Calculated properties

DFT (PBE) gives a (10-10) thin film of CdTe (≈12 Å thick, Te → S substitution at the outermost Te sites) an EA of 4.31 eV.

DFT (PBEsol) gives PdNiGe$_{2}$(0 1 0) [P2$_{1}$/m] (3.5 Å slab) a surface energy γ of 1.31 J/m^2.

PET-OMat-S (machine-learned potential) gives GaAl4BAs6 [Cm] a volume per atom of 21.9 Å³ per atom.

SevenNet-l3i5+D3(BJ) (machine-learned potential) predicts that BiSb$_{3}$Se$_{4}$Te$_{2}$ [Pm] has a shear modulus (VRH average) of 16.72 GPa, a VRH-averaged elastic modulus E of 43.63 GPa and a Poisson's ratio (Voigt–Reuss–Hill average) of 0.305.

DFT (PBEsol) predicts that the (010) surface of PtZnGa2Al2 [R3m] (8.4 Å film) has a work function Φ of 4.47 eV.

WC gives Mo [Im-3m] a density of states N(E) averaged over approximately E$_{F}$ ± 0.4 eV of 0.663 states/eV per atom.

LAK gives a nanosheet of In$_{6}$Se$_{5}$S [Cm] (number of layers: 1) (remark: doubtful) an EA of 3.96 eV.

PET-OMat-S (machine-learned potential) gives TiNiGe(1 0 0) [Pnma] (12.2 Å slab) a surface energy γ of 1.97 J/m^2.

DFT (PBEsol) predicts that a (100) thin film of NbWSi$_{4}$ (film thickness ca. 8 Å, Miller indices {001} referred to the underlying tetragonal lattice) has a density of states N(E) averaged over approximately E$_{F}$ ± 0.2 eV of 0.577 states/eV per atom.

PBE+D3 gives wurtzite MgTe(10-10) [P6$_{3}$mc] (4.0 Å slab) an EA of 2.91 eV.

DFT-LDA predicts that MoVS$_{2}$Se$_{2}$ [P-6m2] has a density of states N(E) averaged over approximately E$_{F}$ ± 0.4 eV of 0.381 states/eV per atom, a spin polarization P close to the Fermi level of -4.31 % and a largest atomic spin magnetic moment of 0.432 μB.

r2SCAN meta-GGA predicts that Ru$_{2}$Rh(0 0 1) [C2/c] (4.2 Å slab) has a density of states N(E) averaged over approximately E$_{F}$ ± 0.2 eV of 1.262 states/eV per atom.